First-principles data

Crystal & Symmetry & System & Theory & Remark & Result \\
\hline
Lu2Mo2C3 & C2/m & r2SCAN structure, axes b < c < a & PBEsol + Boltzmann transport with a constant mean free path & the same calculation in r2SCAN missed its lab check; the mean Hall coefficient's sign depends on the scattering that is assumed; so anisotropic that a polycrystal's value can lie far from the mean & orientationally averaged weak-field ordinary Hall coefficient at 295 K 0.828 ×10⁻¹⁰ m³/C \\
Zr$_3$Al$_4$C$_6$ & R$\bar{3}$m & relaxed using the r2SCAN functional & HSE06 + Boltzmann transport with a constant relaxation time & the same calculation in r2SCAN missed its lab check on Hall coefficients for a constant mean free path; a component's sign depends on the scattering that is assumed; may not be converged; so anisotropic that a polycrystal's value can lie far from the mean & weak-field ordinary Hall coefficient at 295 K with the magnetic field along the a axis 2.31 ×10⁻¹⁰ m³/C; low-field ordinary Hall coeff. (295 K, B ∥ c, n-type negative) -4.29 ×10⁻¹⁰ m³/C; orientationally averaged weak-field ordinary Hall coefficient at 295 K 0.114 ×10⁻¹⁰ m³/C \\
BaAl$_2$ & Fd$\bar{3}$m & relaxed using the r2SCAN functional & LAK + Boltzmann transport with a constant relaxation time & the same calculation in r2SCAN missed its lab check on Hall coefficients for a constant mean free path; the mean Hall coefficient's sign depends on the scattering that is assumed & normal Hall coefficient at 295 K (low field, negative for n-type conduction) -0.265 ×10⁻¹⁰ m³/C \\
LuNiGa$_4$ & Cmcm & geometry optimized at the r²SCAN level, axis convention a < c < b & r²SCAN + Boltzmann transport with a constant relaxation time & this method missed its lab check on Hall coefficients for a constant mean free path; so anisotropic that a polycrystal's value can lie far from the mean & weak-field ordinary Hall coefficient at 295 K with the magnetic field along the a axis 1.50 ×10⁻¹⁰ m³/C; ordinary R$_H$ at 295 K (H ∥ b, low-field limit, negative if electron-like) 2.00 ×10⁻¹⁰ m³/C; low-field ordinary Hall coeff. (295 K, B ∥ c, n-type negative) 0.913 ×10⁻¹⁰ m³/C; orientationally averaged weak-field ordinary Hall coefficient at 295 K 1.47 ×10⁻¹⁰ m³/C \\
cubic Laves phase LaPt$_2$ & - & relaxed using the r2SCAN functional & r²SCAN + Boltzmann transport with a constant relaxation time & this method missed its lab check on Hall coefficients for a constant mean free path & normal Hall coefficient at 295 K (low field, negative for n-type conduction) 14.3 ×10⁻¹⁰ m³/C \\
ZrBe2 & P6/mmm & r2SCAN structure & r²SCAN + Boltzmann transport with a constant relaxation time & this method missed its lab check on Hall coefficients for a constant mean free path; the lattice has imaginary phonons at 295 K in one or more functionals & weak-field ordinary Hall coefficient at 295 K with the magnetic field along the a axis 0.602 ×10⁻¹⁰ m³/C; low-field ordinary Hall coeff. (295 K, B ∥ c, n-type negative) 4.05 ×10⁻¹⁰ m³/C; orientationally averaged weak-field ordinary Hall coefficient at 295 K 1.75 ×10⁻¹⁰ m³/C \\
Zr$_5$Sn$_3$P & P6$_3$/mcm & relaxed using the r2SCAN functional & LAK + Boltzmann transport with a constant relaxation time & the same calculation in r2SCAN missed its lab check on Hall coefficients for a constant mean free path; a component's sign depends on the scattering that is assumed & weak-field ordinary Hall coefficient at 295 K with the magnetic field along the a axis 6.16 ×10⁻¹⁰ m³/C; low-field ordinary Hall coeff. (295 K, B ∥ c, n-type negative) -3.01 ×10⁻¹⁰ m³/C; orientationally averaged weak-field ordinary Hall coefficient at 295 K 3.10 ×10⁻¹⁰ m³/C \\
D024 HfPt$_3$ & - & relaxed using the r2SCAN functional & LAK + Boltzmann transport with a constant mean free path & the same calculation in r2SCAN missed its lab check; a component's sign depends on the scattering that is assumed & weak-field ordinary Hall coefficient at 295 K with the magnetic field along the a axis -14.5 ×10⁻¹⁰ m³/C; low-field ordinary Hall coeff. (295 K, B ∥ c, n-type negative) 51.4 ×10⁻¹⁰ m³/C; orientationally averaged weak-field ordinary Hall coefficient at 295 K 7.47 ×10⁻¹⁰ m³/C \\
TaIrTe4 & Pmn21 & r2SCAN structure, axes a < b < c & r²SCAN+SOC + Boltzmann transport with a constant mean free path & the same calculation in r2SCAN missed its lab check; without dispersion, so weakly bound layers or chains may lie too far apart; its Fermi surface is small, so slight doping could change this greatly; a component's sign depends on the scattering that is assumed; so anisotropic that a polycrystal's value can lie far from the mean; numerically unsure, as it hardly conducts in one direction & weak-field ordinary Hall coefficient at 295 K with the magnetic field along the a axis 804 ×10⁻¹⁰ m³/C; ordinary R$_H$ at 295 K (H ∥ b, low-field limit, negative if electron-like) 55.2 ×10⁻¹⁰ m³/C; low-field ordinary Hall coeff. (295 K, B ∥ c, n-type negative) -82.1 ×10⁻¹⁰ m³/C; orientationally averaged weak-field ordinary Hall coefficient at 295 K 259 ×10⁻¹⁰ m³/C \\
YZnSn & P6$_3$/mmc & relaxed using the r2SCAN functional & LAK + Boltzmann transport with a constant relaxation time & the same calculation in r2SCAN missed its lab check on Hall coefficients for a constant mean free path & weak-field ordinary Hall coefficient at 295 K with the magnetic field along the a axis -10.2 ×10⁻¹⁰ m³/C; low-field ordinary Hall coeff. (295 K, B ∥ c, n-type negative) 10.1 ×10⁻¹⁰ m³/C; orientationally averaged weak-field ordinary Hall coefficient at 295 K -3.46 ×10⁻¹⁰ m³/C \\
MnP-type molybdenum monoarsenide & - & r²SCAN meta-GGA geometry, axes labelled c, a, b from longest to shortest & HSE06 + Boltzmann transport with a constant relaxation time & the same calculation in r2SCAN missed its lab check on Hall coefficients for a constant mean free path & weak-field ordinary Hall coefficient at 295 K with the magnetic field along the a axis -2.03 ×10⁻¹⁰ m³/C; ordinary R$_H$ at 295 K (H ∥ b, low-field limit, negative if electron-like) -6.24 ×10⁻¹⁰ m³/C; low-field ordinary Hall coeff. (295 K, B ∥ c, n-type negative) 3.43 ×10⁻¹⁰ m³/C; orientationally averaged weak-field ordinary Hall coefficient at 295 K -1.61 ×10⁻¹⁰ m³/C \\
LiCa2Ge3 & Pnnm & r2SCAN structure, axes c < a < b & r²SCAN+SOC + Boltzmann transport with a constant relaxation time & the same calculation in r2SCAN missed its lab check on Hall coefficients for a constant mean free path; so anisotropic that a polycrystal's value can lie far from the mean; numerically unsure, as it hardly conducts in one direction & weak-field ordinary Hall coefficient at 295 K with the magnetic field along the a axis 4.20 ×10⁻¹⁰ m³/C; ordinary R$_H$ at 295 K (H ∥ b, low-field limit, negative if electron-like) 12.9 ×10⁻¹⁰ m³/C; low-field ordinary Hall coeff. (295 K, B ∥ c, n-type negative) 11.7 ×10⁻¹⁰ m³/C; orientationally averaged weak-field ordinary Hall coefficient at 295 K 9.60 ×10⁻¹⁰ m³/C \\
Mo$_2$OsB$_2$ & Pnnm & r²SCAN geometry, c < a < b setting & PBEsol + Boltzmann transport with a constant relaxation time & the same calculation in r2SCAN missed its lab check on Hall coefficients for a constant mean free path & weak-field ordinary Hall coefficient at 295 K with the magnetic field along the a axis -1.64 ×10⁻¹⁰ m³/C; ordinary R$_H$ at 295 K (H ∥ b, low-field limit, negative if electron-like) -0.468 ×10⁻¹⁰ m³/C; low-field ordinary Hall coeff. (295 K, B ∥ c, n-type negative) 1.58 ×10⁻¹⁰ m³/C; orientationally averaged weak-field ordinary Hall coefficient at 295 K -0.175 ×10⁻¹⁰ m³/C \\
Ni4B3 & C2/c & r2SCAN structure, axes b < a < c & HSE06 + Boltzmann transport with a constant relaxation time & the same calculation in r2SCAN missed its lab check on Hall coefficients for a constant mean free path; a component's sign depends on the scattering that is assumed & orientationally averaged weak-field ordinary Hall coefficient at 295 K 0.472 ×10⁻¹⁰ m³/C \\
Pd$_3$Bi$_2$S$_2$ & C2/m & r2SCAN-relaxed structure, c < b < a & LAK + Boltzmann transport with a constant relaxation time & the same calculation in r2SCAN missed its lab check on Hall coefficients for a constant mean free path; so anisotropic that a polycrystal's value can lie far from the mean & orientationally averaged weak-field ordinary Hall coefficient at 295 K 4.04 ×10⁻¹⁰ m³/C \\
cubic CsAuCl$_3$ & - & relaxed using the r2SCAN functional & r²SCAN + Boltzmann transport with a constant relaxation time & this method missed its lab check on Hall coefficients for a constant mean free path; without dispersion, so weakly bound layers or chains may lie too far apart & normal Hall coefficient at 295 K (low field, negative for n-type conduction) 5.86 ×10⁻¹⁰ m³/C \\